Simulation summary

## Zr at the Σ3 (112)[1-10] symmetric tilt grain boundary in bcc Mo, one solute atom per 0.73 nm²
RPBE results
remark: the same calculation in r2SCAN missed its lab check
impurity segregation energy from substitutional solution in bulk molybdenum, energetically most favourable site (negative if bound): -0.04 eV